Simulation summary

amorphous mixed oxide of indium, gallium and zinc in the atomic proportions 1:1:4, Zn atom (neighbours O at 1.97, 2.01 and 2.01 Å; H at 1.65 Å; nearest metal Zn at 2.57 Å; 1.65 Å from the defect) at an O vacancy holding one H (charge +1; as H on metal; the missing O was bonded to 1 In and 2 Zn; nearest metals Zn at 1.7 Å, Zn at 1.7 Å, Zn at 2.8 Å, In at 3.0 Å and In at 3.3 Å) by LAK on r2SCAN geometries (remark: such values missed their lab check; a learned potential made the glass; includes a lasting rearrangement of the glass) => C_Q(⁶⁷Zn) 20.2 MHz, electric field gradient asymmetry parameter 0.44
amorphous ternary oxide containing gallium and zinc in a mole ratio of 2 to 1, Zn atom (bonded to 4 O; 3.41 Å from the defect) at an O vacancy holding one H (charge +1; as H on metal; the missing O was bonded to 2 Ga and 1 Zn; nearest metals Ga at 1.7 Å, Zn at 2.0 Å, Ga at 2.5 Å, Zn at 2.9 Å and Ga at 3.1 Å) by HSE06 on r2SCAN geometries (remark: such values missed their lab check; a learned potential made the glass; includes a lasting rearrangement of the glass) => C_Q(⁶⁷Zn) -21.9 MHz
amorphous ternary oxide containing gallium and zinc in a mole ratio of 1 to 5, Zn atom (bonded to 4 O; 3.90 Å from the defect) at interstitial H (charge +1; as a hydroxyl; nearest metals Zn at 2.3 Å, Zn at 2.5 Å, Zn at 2.5 Å, Zn at 2.6 Å and Zn at 2.7 Å) by r2SCAN (remark: such values missed their lab check; a learned potential made the glass) => C_Q(⁶⁷Zn) 23.3 MHz, electric field gradient asymmetry parameter 0.89
amorphous ternary oxide containing indium and zinc in a mole ratio of 2 to 1, Zn atom (bonded to 5 O; 3.39 Å from the defect) at an O vacancy holding one H (charge +1; as H on metal; the missing O was bonded to 3 In; nearest metals In at 2.0 Å, In at 2.3 Å, In at 2.4 Å, In at 3.1 Å and In at 3.2 Å) by r2SCAN (remark: such values missed their lab check; a learned potential made the glass; the structure isn't a minimum in HSE06) => C_Q(⁶⁷Zn) 21.3 MHz, electric field gradient asymmetry parameter 0.68
amorphous mixed oxide of indium, gallium and zinc in the atomic proportions 2:1:2, Zn atom (bonded to 4 O; 2.44 Å from the defect) at interstitial H (charge +1; as a hydroxyl; nearest metals Ga at 2.4 Å, Zn at 2.4 Å, Ga at 2.9 Å, Zn at 3.0 Å and In at 3.3 Å) by r2SCAN (remark: such values missed their lab check; a learned potential made the glass) => C_Q(⁶⁷Zn) -18.0 MHz, electric field gradient asymmetry parameter 0.60
amorphous ternary oxide containing indium and zinc in a mole ratio of 1 to 5, Zn atom (bonded to 4 O; 3.75 Å from the defect) at an O vacancy (charge +2; the missing O was bonded to 4 Zn; nearest metals Zn at 1.9 Å, Zn at 1.9 Å, Zn at 2.1 Å, Zn at 2.3 Å and Zn at 3.4 Å) by r2SCAN (remark: such values missed their lab check; a learned potential made the glass; includes a lasting rearrangement of the glass) => C_Q(⁶⁷Zn) 11.0 MHz, electric field gradient asymmetry parameter 0.74
amorphous ternary oxide containing indium and zinc in a mole ratio of 1 to 2, Zn atom (bonded to 4 O at 1.96 to 1.99 Å), defect-free, melt-quenched sample 5 by HSE06 on r2SCAN geometries (remark: such values missed their lab check; a learned potential made the glass) => C_Q(⁶⁷Zn) 13.9 MHz
amorphous mixed oxide of indium, gallium and zinc in the atomic proportions 2:1:3, Zn atom (bonded to 4 O; 2.85 Å from the defect) at an O vacancy holding two H (charge 0; as two H on metals; the missing O was bonded to 4 In; nearest metals In at 2.2 Å, In at 2.3 Å, In at 2.4 Å, In at 2.8 Å and Zn at 3.0 Å) by LAK on r2SCAN geometries (remark: such values missed their lab check; a learned potential made the glass) => C_Q(⁶⁷Zn) 13.1 MHz
amorphous mixed oxide of indium, gallium and zinc in the atomic proportions 1:3:6, Zn atom (bonded to 3 O; to 4 O without the defect; 3.00 Å from the defect) at interstitial H (charge -1; as a hydroxyl; nearest metals Zn at 2.5 Å, Ga at 2.5 Å, Zn at 2.5 Å, Ga at 2.7 Å and Zn at 3.0 Å) by r2SCAN (remark: such values missed their lab check; a learned potential made the glass; metals trap two of the electrons, and in HSE06 such forms are almost never as stable as charge +1; includes a lasting rearrangement of the glass) => C_Q(⁶⁷Zn) 29.7 MHz, electric field gradient asymmetry parameter 0.40
amorphous ternary oxide containing gallium and zinc in a mole ratio of 1 to 2, Zn atom (bonded to 4 O; 3.96 Å from the defect) at interstitial H (charge +1; as a hydroxyl; nearest metals Zn at 2.2 Å, Ga at 2.5 Å, Zn at 2.5 Å, Zn at 2.9 Å and Ga at 3.0 Å) by HSE06 on r2SCAN geometries (remark: such values missed their lab check; a learned potential made the glass; the sign means little, as η is near 1) => C_Q(⁶⁷Zn) -11.6 MHz
amorphous mixed oxide of indium, gallium and zinc in the atomic proportions 4:1:1, Zn atom (bonded to 3 O; to 4 O without the defect; 1.71 Å from the defect) at an O vacancy with one H 4.2 Å away (charge -1; as H on metal; the missing O was bonded to 1 In and 2 Ga; the metals nearest to the vacant site are Zn at 1.7 Å, In at 1.8 Å, In at 2.3 Å, In at 2.4 Å and Ga at 3.5 Å) by HSE06 on r2SCAN geometries (remark: such values missed their lab check; a learned potential made the glass; metals trap two of the electrons, and in HSE06 such forms are almost never as stable as charge +1) => C_Q(⁶⁷Zn) -15.0 MHz
amorphous In-Zn oxide (In:Zn = 1:1), Zn atom (bonded to 4 O; 3.08 Å from the defect) at interstitial H (charge -1; as H on metal; nearest metals Zn at 1.6 Å, In at 2.0 Å, Zn at 2.4 Å, Zn at 2.7 Å and Zn at 3.1 Å) by HSE06 on r2SCAN geometries (remark: such values missed their lab check; a learned potential made the glass; usually not the lowest form at this charge; includes a lasting rearrangement of the glass) => C_Q(⁶⁷Zn) 32.5 MHz
amorphous mixed oxide of indium, gallium and zinc in the atomic proportions 2:3:1, Zn atom (bonded to 4 O; 2.93 Å from the defect) at an O vacancy holding one H (charge -1; as H on metal; the missing O was bonded to 3 In; nearest metals In at 1.8 Å, In at 2.3 Å, In at 2.5 Å, Zn at 2.9 Å and Ga at 3.0 Å) by HSE06 on r2SCAN geometries (remark: such values missed their lab check; a learned potential made the glass; metals trap two of the electrons, and in HSE06 such forms are almost never as stable as charge +1) => C_Q(⁶⁷Zn) 29.7 MHz
amorphous ternary oxide containing indium and zinc in a mole ratio of 1 to 3, Zn atom (bonded to 4 O at 1.92 to 2.00 Å) (the lower in coupling of 2 such), defect-free, melt-quenched sample 7 by HSE06 on r2SCAN geometries (remark: such values missed their lab check; a learned potential made the glass) => C_Q(⁶⁷Zn) 16.8 MHz
amorphous ternary oxide containing indium and zinc in a mole ratio of 5 to 1, Zn atom (bonded to 5 O; 3.16 Å from the defect) at an O vacancy holding one H (charge +1; as H on metal; the missing O was bonded to 2 In and 1 Zn; nearest metals Zn at 1.9 Å, In at 2.2 Å, In at 2.5 Å, Zn at 3.2 Å and In at 3.2 Å) by LAK on r2SCAN geometries (remark: such values missed their lab check; a learned potential made the glass) => C_Q(⁶⁷Zn) -12.8 MHz
amorphous mixed oxide of indium, gallium and zinc in the atomic proportions 1:1:2, Zn atom (bonded to 5 O; 2.81 Å from the defect) at interstitial H (charge +1; as a hydroxyl; nearest metals Zn at 2.4 Å, Zn at 2.6 Å, Zn at 2.8 Å, Ga at 2.9 Å and In at 3.0 Å) by LAK on r2SCAN geometries (remark: such values missed their lab check; a learned potential made the glass; includes a lasting rearrangement of the glass) => C_Q(⁶⁷Zn) 28.3 MHz
amorphous Ga-Zn oxide (Ga:Zn = 1:1), Zn atom (bonded to 4 O at 1.91 to 2.08 Å), defect-free, quenched sample 4 by HSE06 on r2SCAN geometries (remark: such values missed their lab check; a learned potential made the glass) => C_Q(⁶⁷Zn) 23.0 MHz
amorphous In-Ga-Zn oxide (In:Ga:Zn = 1:3:2), Zn atom (with a share of the trapped electrons; neighbours O at 1.93, 1.98 and 2.05 Å; nearest metal In at 2.56 Å; 2.19 Å from the defect) at an O vacancy holding one H (charge -1; as H on metal; the missing O was bonded to 2 In, 1 Ga and 1 Zn; nearest metals Ga at 2.1 Å, In at 2.2 Å, Zn at 2.2 Å, In at 2.4 Å and Zn at 3.2 Å) by LAK on r2SCAN geometries (remark: such values missed their lab check; a learned potential made the glass; it may ionize in a larger cell; metals trap two of the electrons, and in HSE06 such forms are almost never as stable as charge +1) => C_Q(⁶⁷Zn) 16.1 MHz, electric field gradient asymmetry parameter 0.50
amorphous mixed oxide of indium, gallium and zinc in the atomic proportions 3:1:1, Zn atom (bonded to 5 O; 3.29 Å from the defect) at an O vacancy with one H 2.2 Å away (charge -1; as H on metal; the missing O was bonded to 2 In and 1 Zn; the metals nearest to the vacant site are In at 1.6 Å, Zn at 1.7 Å, In at 2.4 Å, Ga at 3.3 Å and In at 3.5 Å) by HSE06 on r2SCAN geometries (remark: such values missed their lab check; a learned potential made the glass; it may ionize in a larger cell; metals trap two of the electrons, and in HSE06 such forms are almost never as stable as charge +1) => C_Q(⁶⁷Zn) 19.3 MHz